DFT results

- Ta2MoGe2Si4 (C222): DFT-LDA (remark: doubtful: it includes the strain energy of another functional's geometry) formation energy -0.44 eV per atom
- CaNb2Se6 (C2/m): SCAN (remark: doubtful: it includes the strain energy of another functional's geometry) formation energy -0.95 eV per atom
- FeRh₂In₃ (P4/mmm): optB86b-vdW (remark: not the ground state) calculated band gap 0.00 eV
- Zr₆FeBi₂ (P-62m): GGA-PBEsol lowest optical phonon at the zone centre (negative if imaginary) 72.13 cm⁻¹